Simulation summary

[r2SCAN] tetragonal Y3PtAu2 (space group No. 123): hyperbolic bandwidth = 0.00 eV, average imaginary part of the interband relative permittivity (800–2500 nm) = 21